When the aluminum–vacancy complex (Al_Zn–V_In) in IGZO (InGaZnO₄) [#10] (ordered cation arrangement, at the In site with 6 O nearest neighbours, mean distance 2.19 Å, net magnetization 1 μB in charge state -1 and 0 μB in charge state -2) is calculated with HISS (remark: such values missed their lab check), the relaxation energy (charge -1, from the geometry of charge -2) is 1.27 eV, the Huang Rhys factor (charge -1, from the geometry of charge -2) is 40, the effective phonon energy (charge -1, along the -1/-2 configuration coordinate) is 28 meV, the relaxation energy (charge -2, from the geometry of charge -1) is 1.38 eV, the Huang Rhys factor (charge -2, from the geometry of charge -1) is 38 and the effective phonon energy (charge -2, along the -1/-2 configuration coordinate) is 33 meV.

When an iridium atom occupying a carbon lattice site in ditungsten carbide (W₂C) [#162] (lowest-energy inequivalent site) is calculated with DFT-r2SCAN (remark: not checked against measurements), the solution energy (against bulk Ir and diamond) is 4.42 eV.

We ran DFT-r2SCAN on an O atom (bonded to 3 Ga; 3.63 Å from the defect) at an O vacancy (charge 0; the missing O was bonded to 3 Ga; nearest metals Ga at 1.7 Å, Ga at 1.7 Å, Ga at 2.1 Å, Ga at 3.1 Å and Ga at 3.2 Å) in amorphous Ga2O3 (remark: such values missed their lab check; a learned potential made the glass) and found that its quadrupole coupling C_Q of ¹⁷O is 5.09 MHz and its field-gradient asymmetry η is 0.71.

When the loss of one F atom from adsorbed MoOF₄ to the Mo(110) surface, leaving MoOF₃* and F*, at a boron precoverage of 23.2 atoms per nm² (periodic surface cell of 1.12 square nanometres) is calculated with RPBE//rev-vdW-DF2 (remark: DFT didn't follow the whole path), the activation barrier from the adsorbed reactant is 0.22 eV and the energy of the transition state relative to the gas-phase reactant is 0.27 eV.

When a substitutional silver atom in diamond (carbon) (overall spin moment 2 μB when the defect charge is -1, 1 μB when it is -2) is calculated with DD-r2SCAN (remark: the spin is unsure; from an extrapolated curve; such barriers missed their lab check, and real ones can be far lower), the classical capture barrier from the configuration-coordinate curves (electron capture at charge -1) is 1.72 eV.

We ran DFT-PBEsol on a 3-atom gold nucleus on the surface of monolayer MoTe₂ (most stable cluster geometry obtained, surface reaction not included) (remark: the same calculation in r2SCAN+rVV10 missed its lab check) and found that its binding energy per atom against isolated adatoms (positive if bound) is 0.73 eV, its energy to detach one atom as an isolated adatom is 1.00 eV, its energy per atom relative to the bulk metal is 1.52 eV and its binding energy per atom against free atoms (positive if bound) is 2.21 eV.

When interstitial H near the interface of SiO2 on relaxed Si0.5Ge0.5(001) (0.3 Å into the Si0.5Ge0.5 from interface 1, bonded to 2 Si at charge +1, bonded to 1 Si at charge -1, Fermi level at the VBM of Si0.5Ge0.5, against H2 molecules) is calculated with DFT-HSE06 (remark: one site in one model; not checked against measurements), the formation energy (charge +1) is 0.68 eV, the formation energy (charge 0) is 1.44 eV and the formation energy (charge -1) is 1.80 eV.

We ran r2SCAN + defect scattering theory on the oxygen–vacancy complex (Oᵢ–V_Al) in titanium trialuminide (Al₃Ti) [#139] (vacancy on the 4d Al site, in a hole beside the vacant site, D022 structure) (remark: not checked against measurements) and found that its residual resistivity in the dilute limit (averaged over directions) is 26.3 μΩ cm per at.%, its residual resistivity in the dilute limit (along a) is 27.0 μΩ cm per at.% and its residual resistivity in the dilute limit (along c) is 24.9 μΩ cm per at.%.

We ran DFT-HSE06 on the lanthanum–niobium complex (La_Hf–Nb_Hf) in m-hafnium oxide (charge +1, spin 1/2, about C1 symmetry, nucleus: Hf with 7 O at 2.02 to 2.50 Å, 2.5 Å from the atom with the most spin) (remark: the isotropic part lacks core polarization) and found that its principal ¹⁷⁷Hf hyperfine value (smallest in size) is -20.4 MHz, its principal ¹⁷⁷Hf hyperfine value (middle in size) is -21.2 MHz and its principal ¹⁷⁷Hf hyperfine value (largest in size) is -23.6 MHz.

When P6_3mc GaN with a substitutional Pb_Ga concentration of 6.1×10²⁰ cm⁻³ (1.39% of Ga sites) (neutral dopants arranged periodically, fixed undoped r2SCAN cell, without spin-orbit interaction) is calculated with TASK on r2SCAN geometries (remark: not checked against measurements), the theoretical mean energy of the majority-spin Pb s level in the gap (above the valence band edge) is 2.11 eV, the theoretical bottom of the majority-spin Pb s level in the gap (above the valence band edge) is 1.96 eV, the theoretical top of the majority-spin Pb s level in the gap (above the valence band edge) is 2.15 eV, the filling of the majority-spin Pb s level in the gap is 100 % and the share on Pb of the majority-spin Pb s level in the gap is 32 %.

We ran rev-vdW-DF2 on the reaction Al(CH3)2Cl* → Al(CH3)2* + Cl* on Al/Co-terminated CoAl(110) precovered with 17.6 Co per nm² (0.91 nm² cell) (remark: this method missed its lab check on clean surfaces' barriers; no saddle, as the path falls straight to the products; a reactant or product has no intact minimum; further bonds break past the saddle) and found that its energy of the proposed path's top relative to the gas-phase reactant is -1.91 eV.

We ran PBEsol on HSE06 geometries on the oxygen–titanium complex (O_C–Ti_Si) in 4H-silicon carbide [#186] (4H, charge state +1, S = 1/2, hexagonal C and quasi-cubic Si sites, approximately Cs symmetry) and found that its net spin on all the C atoms is 0.09 electrons, its net spin on all the O atoms is 0.04 electrons, its net spin on all the Si atoms is 0.17 electrons and its net spin on all the Ti atoms is 0.69 electrons.